MgZn4Se5 in I4/mmm, #139 by GGA-PBEsol => electronic DOS in a window of about ±0.2 eV centered on the Fermi energy 0.259 states/eV per atom